First-principles data

Ca2SrSSe2 (space group Immm, No. 71); DD-RSH-CAM+SOC; theoretical band gap Eg: 3.59 eV
KMg2Cd2P3 (potassium magnesium cadmium phosphide) (space group R-3m, No. 166); DFT-HSE06; theoretical band gap Eg: 1.41 eV
FePt2Rh (space group I-4m2), at 4 GPa; rev-vdW-DF2; theoretical band gap Eg: 0.00 eV
ordered Ga0.75Al0.25P (space group P-4m2, No. 115), (001) in-plane biaxial strain of -1.5%; DFT-PBEsol; theoretical band gap Eg: 1.31 eV